{"compound": "hexagonal ScLuY2O6", "space_group": "P-6m2, #187", "system": "sulfur on the oxygen site (S_O) (next to 3 Lu), 1 in 18", "method": "r2SCANh", "calculated largest gap near E_F [eV]": 3.959, "calculated energy gap between occupied and unoccupied states [eV]": 3.959}
{"compound": "tetragonal yttrium niobate", "system": "manganese on the niobium site (Mn_Nb), 1 in 10", "method": "BLYP", "M_tot per cell [μ_B]": 2, "highest spin moment of any atom [μ_B]": 1.594}
{"compound": "hexagonal GaZn2Rh", "space_group": "P63/mmc, #194", "system": "neutral zinc on the gallium site (Zn_Ga), 32-atom cell, from the pure elements", "method": "hybrid DFT (HSE06)", "remark": "doubtful: it includes the strain energy of another functional's geometry", "defect formation enthalpy ΔH_f [eV]": 0.51}
{"compound": "orthorhombic Ga5P3As2(100) surface", "space_group": "Imm2, #44", "system": "3.9 Å film", "method": "hybrid DFT (HSE06)", "conduction band minimum below the vacuum level [eV]": 3.42}
{"compound": "tetragonal Al3InAu2", "space_group": "P-4m2, #115", "system": "magnesium on the indium site (Mg_In), 1 in 4", "method": "r2SCAN+D3(BJ)", "DOS within ~0.4 eV of E_F [states/eV per atom]": 0.295}
{"compound": "Ti2MoCu", "space_group": "Fm-3m", "system": "(110) surface, 8.7 Å film", "method": "DFT (PBEsol)", "DOS within ~0.2 eV of E_F [states/eV per atom]": 0.988}
{"compound": "Pd8SbTe2", "system": "slab model of the (100) surface, about 7 Å thick (on the ordered crystal's own axes), with Se for the outermost Te", "method": "hybrid DFT (HSE06)", "remark": "doubtful", "workfunction [eV]": 4.78}
{"compound": "orthorhombic MoW3C4", "space_group": "Imm2, #44", "method": "PET-OMat-S (machine-learned potential)", "min. optical phonon freq. at Γ (imag. as negative) [1/cm]": 170.3}
{"compound": "trigonal HgCd7Se7Te", "space_group": "P3m1, #156", "system": "gold on the cadmium site (Au_Cd) (site 1 of 7), 1 in 21", "method": "PET-OMat-S (machine-learned potential)", "substitution energy E_sub [eV]": 1.73}
{"compound": "YMo2W2Cu3O12", "space_group": "C2/m", "method": "PBEsol+DMFT", "largest local d moment surviving at long times in the paramagnet [μ_B]": 2.498, "largest instantaneous d-electron local moment [μ_B]": 2.745}
{"compound": "tetragonal Ag4AuBa5", "space_group": "P4/mmm, #123", "method": "r2SCAN+rVV10", "volume per atom [Å3/atom]": 32.5}
{"compound": "Fe4Co", "space_group": "Fmmm", "system": "(001) surface, 9.9 Å film", "method": "DFT (r2SCAN)", "mean nearest-neighbor separation [Å]": 2.452, "slab thickness d between the centres of the outermost atoms [Å]": 7.991, "minimum nearest-neighbour distance [Å]": 2.440}
{"compound": "Mg4La2PtPd", "space_group": "Amm2", "system": "Lu substituting for La (next to 10 Mg and 3 Pd), 1 in 6", "method": "OFR2", "DOS within ~0.4 eV of E_F [states/eV per atom]": 0.570}
{"compound": "hexagonal Ir3HfCa2", "space_group": "P63/mmc, #194", "method": "OFR2", "DOS within ~0.4 eV of E_F [states/eV per atom]": 0.648}
{"compound": "cubic RhRuZrMg", "space_group": "F-43m, #216", "method": "DFT (r2SCAN)", "DOS within ~0.2 eV of E_F [states/eV per atom]": 0.571, "⟨v_F⟩ [10⁵ m/s]": 5.452}
{"compound": "rhombohedral La8Ge3Se5", "space_group": "R-3m, #166", "system": "chlorine on the selenium site (Cl_Se) (site 1 of 3), 1 in 10", "method": "hybrid DFT (HSE06)", "substitution energy E_sub [eV]": 0.78}